GGA-PBE run on ordered Hf0.75Zr0.25N (11-20) (R-3m), 8.0 Å thick film finished: WF = 3.60 eV
GGA-PBE run on TaWN2 (P3m1), (11-20) surface, 7.6 Å film finished: WF = 3.65 eV
DFT-LDA run on hcp Li (P63/mmc), (0001) surface, 15.0 Å film finished: WF = 3.36 eV; vs measured: Li (Im-3m): work function 2.87 eV
DFT-LDA run on SrSi2 (I41/amd), (110) surface, 4.6 Å film finished: WF = 3.23 eV
DFT-LDA run on Mo2Ga5 (P4/mbm), (100) surface, 4.6 Å film finished: WF = 4.55 eV
r2SCAN meta-GGA run on Ti3AlN4 (11-20) (P3m1), 8.0 Å thick film (remark: doubtful: the cell isn't fully relaxed) finished: WF = 3.42 eV
r2SCAN meta-GGA run on BaPtSi3 (I4mm), (100) surface, 4.4 Å film finished: WF = 3.53 eV
WC run on MnP-type PdSi (Pnma), (100) surface, 8.3 Å film finished: WF = 4.88 eV
optB88-vdW run on ZrSnS4 (P2/m), atomically thin sheet, number of layers: 5 finished: WF = 6.63 eV
GGA-PBE run on ordered Ga0.25Al0.75, (100)-oriented slab, ~13 Å thick ({211} of the parent cubic lattice), outermost Ga replaced by Ge finished: WF = 4.26 eV
rev-vdW-DF2 run on ScNbSe4 (P2/m), atomically thin sheet, number of layers: 2 finished: WF = 5.89 eV
r2SCAN meta-GGA run on AuInO2 (R-3m), (10-10) surface, 3.8 Å film finished: WF = 5.79 eV